formula & space group & case & theory & result \\
\hline
tetragonal TiReFeNi & #99 & - & GGA-PBE & computed E$_{gap}$ 0.00 eV \\
tetragonal ordered Ge$_{0.5}$Si$_{0.5}$O$_2$ & #113 & at 2.5 gigapascals & GGA-PBEsol & hole effective mass (harmonic mean over directions) 1.263 m₀ \\